Calculations on a neutral carbon self-interstitial in monoclinic Hf4TiCN4 (space group Cm, #8) (30-atom supercell) with PBE yield a maximum displacement of a host atom from its unrelaxed position of 1.288 Å. Calculations on a neutral interstitial lithium atom in orthorhombic SrH2 (24-atom supercell) with r²SCAN yield a maximum displacement of a host atom from its unrelaxed position of 0.380 Å. With PBEsol, we obtain for a neutral nitrogen self-interstitial in ε-Ti2N (24-atom supercell) a maximum displacement of a host atom from its unrelaxed position of 0.075 Å. Calculations on a neutral rubidium self-interstitial in rock salt RbCl (space group Fm-3m, #225) (32-atom supercell) with PBEsol yield a maximum displacement of a host atom from its unrelaxed position of 0.540 Å. Calculations on a neutral interstitial hydrogen atom in rhombohedral Si5C2Ge3 (space group R3m, #160) (30-atom supercell) with PBEsol yield a maximum displacement of a host atom from its unrelaxed position of 0.920 Å. Calculations on a neutral interstitial lithium atom in hexagonal WVS4 (space group P-6m2, #187) (24-atom supercell) with r2SCAN+D3(BJ) (remark: doubtful: the cells may differ in a second way, such as a distortion that only some of them made, so their differences needn't come from the stated change) yield a maximum displacement of a host atom from its unrelaxed position of 0.936 Å. Calculations on a neutral N interstitial in rock-salt VC (space group Fm-3m) (32-atom cell) with PBEsol yield a maximum displacement of a host atom from its unrelaxed position of 0.284 Å. With PBEsol, we obtain for a neutral Cu interstitial in SnGeSi (space group P3m1) (24-atom cell) a maximum displacement of a host atom from its unrelaxed position of 0.033 Å. With PBE, we obtain for a neutral chlorine self-interstitial in cubic BaCl2 (24-atom supercell) a maximum displacement of a host atom from its unrelaxed position of 0.093 Å. Calculations on a neutral interstitial oxygen atom in luzonite-type Ga3InP4 (32-atom supercell) with PBEsol yield a maximum displacement of a host atom from its unrelaxed position of 0.450 Å. With PBEsol, we obtain for a neutral H interstitial in Ge3STe2 (space group Cm) (24-atom cell) a maximum displacement of a host atom from its unrelaxed position of 1.121 Å. Calculations on a neutral F interstitial in hexagonal-diamond Ge (space group P63/mmc) (48-atom cell) with PBEsol yield a maximum displacement of a host atom from its unrelaxed position of 0.025 Å. With PBEsol, we obtain for a neutral silicon self-interstitial in tetragonal Zn4GeSiO8 (space group I-4, #82) (28-atom supercell) a maximum displacement of a host atom from its unrelaxed position of 1.501 Å. With PBEsol, we obtain for a neutral interstitial fluorine atom in rhombohedral Zr3Si3N8 (space group R3, #146) (28-atom supercell) a maximum displacement of a host atom from its unrelaxed position of 0.516 Å. Calculations on a neutral germanium self-interstitial in trigonal Sn3CGe2 (space group P3m1, #156) (24-atom supercell) with PBEsol yield a maximum displacement of a host atom from its unrelaxed position of 0.815 Å. Calculations on a neutral interstitial hydrogen atom in wurtzite CdTe (36-atom supercell) with PBE yield a maximum displacement of a host atom from its unrelaxed position of 0.573 Å. With PBEsol, we obtain for a neutral tellurium self-interstitial in monoclinic SnGeSb2Te5 (space group Cm, #8) (36-atom supercell) a maximum displacement of a host atom from its unrelaxed position of 0.251 Å. Calculations on a neutral interstitial oxygen atom in C11b Hf2Cu (27-atom supercell) with r²SCAN yield a maximum displacement of a host atom from its unrelaxed position of 0.107 Å. With PBEsol, we obtain for a neutral interstitial copper atom in cubic GeSi7 (space group P-43m, #215) (32-atom supercell) a maximum displacement of a host atom from its unrelaxed position of 0.061 Å. With PBEsol, we obtain for a neutral missing oxygen atom (site 3 of 3) in monoclinic SnSi2O6 (space group C2, #5) (36-atom supercell) a maximum displacement of a host atom from its unrelaxed position of 0.514 Å. Calculations on a neutral oxygen self-interstitial in wurtzite MgO (space group P6_3mc, #186) (48-atom supercell) with PBEsol yield a maximum displacement of a host atom from its unrelaxed position of 0.750 Å. With r²SCAN, we obtain for a neutral hafnium self-interstitial in tetragonal HfZrO4 (space group P-4m2, #115) (24-atom supercell) a maximum displacement of a host atom from its unrelaxed position of 2.497 Å. With PBE, we obtain for a neutral indium self-interstitial in orthorhombic InAlN2 (space group Pmn2_1, #31) (32-atom supercell) a maximum displacement of a host atom from its unrelaxed position of 1.339 Å. With LDA, we obtain for a neutral interstitial lithium atom in trigonal MgZnO2 (space group P3m1, #156) (+1.5% biaxial strain in the (0001) plane, 36-atom supercell) a maximum displacement of a host atom from its unrelaxed position of 0.181 Å.